DFT results

| Formula | Space group | Method | Heat of formation [eV per atom] | measured |
|---|---|---|---|---|
| melilite-type Be₂LiNa₂F₇ | - | r2SCAN meta-GGA | -3.31 | - |
| In2ThBr6 | C2/c | r²SCAN+rVV10 | -1.43 | - |
| BaZnO₂ (barium zincate) | Cmcm, No. 63 | r2SCAN meta-GGA | -2.26 | - |
| MoMnSr₂O₆ | I4/m, No. 87 | r²SCAN+U | -2.63 | - |
| V₃CP | Cmcm, No. 63 | r2SCAN meta-GGA | -0.79 | - |
| RuGaSr₄O₈ | Cmmm, No. 65 | r2SCAN meta-GGA | -2.54 | - |
| Ga₂InN₃ | Cc, No. 9 | r2SCAN meta-GGA | -0.43 | - |
| ordered Mg₀.₂₅Zn₀.₇₅F₂ | Cm, No. 8 | r2SCAN meta-GGA | -2.83 | - |
| Fe₂Cu₂Sr₃O₅Se₂ | I4/mmm, No. 139 | r2SCAN meta-GGA | -1.93 | - |
| RhAsTe | P213 | r2SCAN meta-GGA | -0.55 | - |
| Mn₄Ca₅O₉ | Cm, No. 8 | r²SCAN+U | -2.68 | - |
| BaLiBS₃ | P2₁/c, No. 14 | r2SCAN meta-GGA | -1.50 | - |
| NbBaF₇ | P2₁/m, No. 11 | r2SCAN meta-GGA | -3.74 | - |
| orthorhombic stannous fluoride | - | r2SCAN meta-GGA | -2.40 | SnF2 (monoclinic, C2/c): formation enthalpy -649 kJ/mol |
| TiLiSi₂O₆ clinopyroxene | C2/c, No. 15 | r²SCAN+U | -3.06 | - |
| CoNa₂GeO₄ | Pc, No. 7 | r²SCAN+U | -1.84 | - |